Crystal & Space group & Functional & Real part of the dielectric constant at a wavelength of 633 nm & Imaginary part of the dielectric function at 633 nm \\
\hline
orthorhombic Sc2Pt3Si2 & Pbam & DFT (r2SCAN) & 17 & 25 \\
tetragonal Pd4Pt15Ag & P4/mmm & DFT (r2SCAN) & -25 & 22 \\
YAgIn6 & Cmmm & DFT (r2SCAN) & -26 & 24 \\
monoclinic Sc3Cu2Ga4 & C2/m & DFT (r2SCAN) & -2.4 & 16 \\
tetragonal Sc2MnNi9 & P4/mmm & DFT (r2SCAN) & 3.3 & 31 \\
orthorhombic TaVMn2 & Pmma & DFT (r2SCAN) & 8.3 & 26 \\
HfRhGa4 & Cmcm & DFT (r2SCAN) & 2.8 & 29 \\
tetragonal Sc3ZrCu2 & P4mm & DFT (r2SCAN) & -3.9 & 18 \\
Mg6IrAg5 & Immm & DFT (r2SCAN) & -12 & 12 \\
Pd6Ag5Bi & Cmmm & DFT (r2SCAN) & -7.3 & 18 \\
hexagonal Zr5PdSb3 & P63/mcm & DFT (r2SCAN) & 0.30 & 20 \\
HfAgAu2 & Fm-3m & DFT (r2SCAN) & -7.3 & 5.8 \\
hexagonal YAgIn & P-62m & DFT (r2SCAN) & 0.84 & 22 \\
Sr4Pt & Cmce & r2SCAN+rVV10 & -6.7 & 7.0 \\
rhombohedral Y3ZrAl8 & R3m & DFT (r2SCAN) & 5.4 & 36 \\
orthorhombic Sc3Ag4Si4 & Immm & DFT (r2SCAN) & 1.8 & 17 \\